DFT results

Within HISS, substitutional F at the O site in low-density amorphous InGaZnO4 (ρ = 4.75 g/cm³) (on a host O site, original nearest neighbours Ga (1.86 Å), Ga (1.89 Å) and In (2.23 Å)) (remark: a learned potential made the glass; not checked against measurements; one site in one model) is found to have an E_CBM - E(+1/-1) of -0.18 eV. a single I atom adsorbed on a suspended h-BN monolayer was studied in hybrid DFT (HSE06) (remark: the conduction band edge is a weakly bound state; such values missed their lab check), where its E_CBM - E(+1/0) equals 6.02 eV and its E_CBM - E(0/-1) equals 2.89 eV. Within DD-PBE0, one H trapped in an O vacancy in amorphous Ga2O3 (site-averaged) (remark: a learned potential made the glass; not checked against measurements) is found to have an E_CBM - E(+1/-1) of 0.46 eV and a thermodynamic transition level ε(+1/-1) measured downwards from the CBM, after any downhill hop in each charge state of 0.40 eV. Within HISS, the F-for-O substitution in amorphous In-Zn oxide with 5 In to every 1 Zn (O site, first coordination shell in the undefected structure: 3 In at 2.09, 2.10, 2.16 Å) (remark: a learned potential made the glass; not checked against measurements; one site in one model; may include the glass's own relaxation; the ion has left its site, so it's more like an interstitial near a neutral vacancy) is found to have an E_CBM - E(+1/-1) of -0.82 eV. Within hybrid DFT (HSE06), N on O's site in amorphous In-Ga-Zn oxide (In:Ga:Zn = 1:2:1) (at an O site originally bonded to Ga at 1.82 Å, Ga at 1.87 Å, In at 2.08 Å) (remark: a learned potential made the glass; not checked against measurements, and a related check on crystals missed; a single hole may be bound too weakly; one site in one model) is found to have an E_CBM - E(+1/0) of 1.61 eV, an E_CBM - E(0/-1) of 0.64 eV, an E(+1/0) - E_VBM of 1.14 eV and an E(0/-1) - E_VBM of 2.11 eV. Within hybrid DFT (HSE06), interstitial O in amorphous In-Ga-Zn-O with an In:Ga:Zn atomic ratio of 1:1:2 (site-averaged) (remark: a learned potential made the glass; not checked against measurements, and a related check on crystals missed; the RPA puts such levels lower in energy) is found to have an E_CBM - E(0/-2) of 1.03 eV. interstitial H in amorphous Ga-Zn oxide (Ga:Zn = 1:5) (150-atom sample no. 4) was studied in HSE06 (relaxed in HSE06) (remark: a learned potential made the glass; not checked against measurements; the RPA puts such levels lower in energy), where its position of the (+1/-1) defect level below the bottom of the conduction band (energetically most favourable site for each charge, hydride centres only at -1) equals -0.38 eV and its E_c − E(+1/-1), lowest-energy site for each charge state equals -0.38 eV. Within hybrid DFT (HSE06), a single H trapped at an O vacancy in amorphous In–Ga–O with an In:Ga cation ratio of 3:1 (site-averaged) (remark: a learned potential made the glass; not checked against measurements; the RPA puts such levels lower in energy; leaves out sites that trap nothing, so probably too deep for the whole film; some of its traps are shallow in r2SCAN, and may ionise in a larger cell) is found to have an E_CBM - E(+1/-1) of -0.96 eV and a thermodynamic transition level ε(+1/-1) measured downwards from the CBM, after any downhill hop in each charge state of -1.20 eV. Within hybrid DFT (HSE06), interstitial O in amorphous In-Ga-Zn-O with an In:Ga:Zn atomic ratio of 2:1:1 (site where it relaxes to a peroxide ion in the 0 charge state, with one O coordinated to In at 2.12 and 2.22 Å and the other to Zn at 2.01 Å and In at 2.16 Å) (remark: a learned potential made the glass; not checked against measurements, and a related check on crystals missed; the RPA puts such levels lower in energy; one site in one model) is found to have an E_CBM - E(0/-2) of 0.33 eV. H at an interstitial site in amorphous In-Zn oxide (In:Zn = 1:3 at. ratio) (sample #4, 153 atoms) was studied in HSE06 (relaxed in HSE06) (remark: a learned potential made the glass; not checked against measurements; the RPA puts such levels lower in energy), where its position of the (+1/-1) defect level below the bottom of the conduction band (energetically most favourable site for each charge, hydride centres only at -1) equals -0.98 eV and its E_c − E(+1/-1), lowest-energy site for each charge state equals -0.96 eV. Within HSE06 (relaxed in HSE06), N on O's site in amorphous In-Ga-Zn oxide (In:Ga:Zn = 3:1:2) (at an O site originally bonded to Zn at 1.93 Å, Zn at 1.94 Å, In at 2.05 Å) (remark: a learned potential made the glass; not checked against measurements, and a related check on crystals missed; the RPA puts such levels lower in energy; one site in one model) is found to have an E_CBM - E(+1/-1) of 0.60 eV. N on O's site in amorphous Ga-Zn oxide (Ga:Zn = 1:2) (at an O site originally bonded to Ga at 1.83 Å, Ga at 1.85 Å, Zn at 1.99 Å) was studied in DD-PBE0 (remark: a learned potential made the glass; not checked against measurements, and a related check on crystals missed; a single hole may be bound too weakly; one site in one model), where its E_CBM - E(+1/0) equals 2.09 eV, its E_CBM - E(0/-1) equals 2.03 eV, its E(+1/0) - E_VBM equals 1.88 eV and its E(0/-1) - E_VBM equals 1.94 eV. an O vacancy holding two H in amorphous In-Ga-Zn oxide (In:Ga:Zn = 1:1:4) (mean over sites) was studied in DD-PBE0 (remark: a learned potential made the glass; not checked against measurements), where its E_CBM - E(+2/0) equals -0.03 eV and its thermodynamic transition level ε(+2/0) measured downwards from the CBM, after any downhill hop in each charge state equals 0.05 eV. Within HSE06 (relaxed in HSE06), vacant O site in amorphous In–Zn oxide (In:Zn = 1:2) (sample #1, 156 atoms) (remark: a learned potential made the glass; not checked against measurements; the RPA puts such levels lower in energy) is found to have an E_c − E(+2/0), lowest-energy site for each charge state of -0.46 eV. single hydrogen atom at an oxygen vacancy site in amorphous In-Ga-Zn oxide, cation ratio In:Ga:Zn = 4:2:3 (mean over 3 sites with 1 In + 1 Ga + 1 Zn around the site) was studied in hybrid DFT (HSE06) (remark: a learned potential made the glass; not checked against measurements; the RPA puts such levels lower in energy; leaves out sites that trap nothing; some of its traps are shallow in r2SCAN, and may ionise in a larger cell), where its E_CBM - E(+1/-1) equals -0.72 eV and its thermodynamic transition level ε(+1/-1) measured downwards from the CBM, after any downhill hop in each charge state equals -0.83 eV.